First-principles data

Calculations on I8BrCl3 (P1) with HSE06+D3(BJ) yield an average volume per atom of 36.9 Å³ per atom.

Calculations on Pd1 V1 (P2/m) with LDA yield an average volume per atom of 13.3 Å³ per atom.

Calculations on Os3 P2 Ti2 (R3m) with HSE06 yield an average volume per atom of 14.3 Å³ per atom.

Calculations on La4 O1 (Pm3̄m) with PET-OMAD-S (machine-learned potential) yield an average volume per atom of 27.4 Å³ per atom.

Calculations on BaCu2AlS4 (I-42m) with r²SCAN+SOC yield an average volume per atom of 21.0 Å³ per atom.

With PET-OMat-S (machine-learned potential), we obtain for C1 Ir1 V2 (R3̄m) an average volume per atom of 11.6 Å³ per atom.

Calculations on Be1 Ge1 N2 (I4̄2d) (biaxially strained by +1.6% in the (100) plane) with r²SCAN yield an average volume per atom of 9.4 Å³ per atom.

Calculations on Hg1 S1 Si1 (Pmn2₁) with SCAN+rVV10 yield an average volume per atom of 21.9 Å³ per atom.